When the (01-11) face of alpha-quartz-type BeF<sub>2</sub> is calculated with r2SCAN+U, the surface energy is 0.85 J/m2.
We ran r2SCAN meta-GGA on the (010) face of Cu<sub>3</sub>AsSe<sub>3</sub>S (Cm) and found that its surface energy is 0.31 J/m2.
We ran r2SCAN+rVV10 on the (110) face of Ag<sub>2</sub>Ga<sub>2</sub>Te<sub>3</sub>Se (C2) and found that its surface energy is 0.42 J/m2.
We ran r2SCAN meta-GGA on the (100) face of Na<sub>2</sub>SiO<sub>3</sub> (Cmc2<sub>1</sub>) and found that its surface energy is 0.48 J/m2.
When the (001) surface of Tc2Al (I4/mmm) is calculated with DFT (PBEsol), the surface energy is 2.86 J/m2.
We ran r2SCAN meta-GGA on the (012) face of HfZr<sub>7</sub> (Immm) and found that its surface energy is 1.80 J/m2.
When the (211) face of WSi (P2<sub>1</sub>3) is calculated with r2SCAN meta-GGA, the surface energy is 2.63 J/m2.
When the (10-11) face of In<sub>6</sub>Si<sub>2</sub>O<sub>7</sub> (P-3) is calculated with r2SCAN meta-GGA (remark: perhaps lowered by a distortion), the surface energy is 0.25 J/m2.
We ran r2SCAN meta-GGA on the (201) face of Sc<sub>4</sub>GeS<sub>3</sub> (Cmmm) and found that its surface energy is 0.67 J/m2.
When the (101) face of Ta<sub>4</sub>GaSi (I422) is calculated with r2SCAN meta-GGA, the surface energy is 2.70 J/m2.
We ran r2SCAN+rVV10 on the (110) face of MgGa<sub>2</sub>SnN<sub>4</sub> (I-42m) and found that its surface energy is 2.07 J/m2.
When the (103) face of NaAu<sub>4</sub>In<sub>2</sub> (I4/mmm) is calculated with r2SCAN meta-GGA (remark: perhaps lowered by a distortion), the surface energy is 0.54 J/m2.
When the (001) face of Fe<sub>3</sub>Co<sub>4</sub>Ga (P4/mmm) is calculated with r2SCAN meta-GGA, the surface energy is 2.54 J/m2.
We ran r2SCAN meta-GGA on the (110) face of Th<sub>2</sub>CN (P4/mmm) and found that its surface energy is 0.98 J/m2.
When the (20-3) face of Zr<sub>4</sub>Zn<sub>2</sub>O (C2/m) is calculated with r2SCAN meta-GGA, the surface energy is 1.74 J/m2.
When the (100) surface of Zn2Sn2SbP3 (P2221) is calculated with r2SCAN meta-GGA, the surface energy is 0.63 J/m2.